compound	space group	case	method	result	measured
tetragonal AlInO₃	I4/mcm	-	DFT (PBE)	lowest optical phonon frequency at Γ (imaginary shown as negative) -261.9 cm^-1	-
tetragonal HfO₂	-	[100] axis strained uniaxially by +1.6%	DFT-LDA	lowest optical phonon frequency at Γ (imaginary shown as negative) 84.36 cm^-1; mean clamped-ion dielectric constant 5.072; n_∞ (orientational average) 2.252	unstrained HfO2 (phase not stated): electronic permittivity 4 (refractive index squared), refractive index 1.95 (infrared)
GeSi3	R3m	-1.5% biaxial strain in the (0001) plane	PET-OMat-S (machine-learned potential)	lowest optical phonon frequency at Γ (imaginary shown as negative) 93.91 cm^-1	-
Ga2CS	P3m1	-	DFT (PBE)	lowest optical phonon frequency at Γ (imaginary shown as negative) 98.55 cm^-1	-
orthorhombic IrPtSi₂	Pmm2	-	PET-OMat-S (machine-learned potential)	lowest optical phonon frequency at Γ (imaginary shown as negative) 45.27 cm^-1	-
tetragonal CdSb₄Sn₂Zn	I4̄	-	MACE-MPA-0 (machine-learned potential)	lowest optical phonon frequency at Γ (imaginary shown as negative) 33.01 cm^-1	-
beta-GaAlO3	C2/m	-	r²SCAN+D3(BJ)-ATM	lowest optical phonon frequency at Γ (imaginary shown as negative) 131.9 cm^-1	-
SnZnO2	R3m	-	MACE-MPA-0 (machine-learned potential)	lowest optical phonon frequency at Γ (imaginary shown as negative) 57.99 cm^-1	-